Computed values

hexagonal AlTa2TiC2 [P6_3/mmc, no. 194] / r2SCAN meta-GGA / interband part of Im ε(ω) at a photon energy of 0.5 eV: 24 / interband part of Im ε(ω) at a photon energy of 0.75 eV: 21 / interband part of Im ε(ω) at a photon energy of 1 eV: 22 / interband part of Im ε(ω) at a photon energy of 1.25 eV: 22 / interband part of Im ε(ω) at a photon energy of 1.5 eV: 18 / interband part of Im ε(ω) at a photon energy of 2 eV: 23
orthorhombic IrRhLa2 [Amm2, no. 38] / r2SCAN meta-GGA / interband part of Im ε(ω) at a photon energy of 0.5 eV: 45 / interband part of Im ε(ω) at a photon energy of 0.75 eV: 42 / interband part of Im ε(ω) at a photon energy of 1 eV: 39 / interband part of Im ε(ω) at a photon energy of 1.25 eV: 39 / interband part of Im ε(ω) at a photon energy of 1.5 eV: 38 / interband part of Im ε(ω) at a photon energy of 2 eV: 28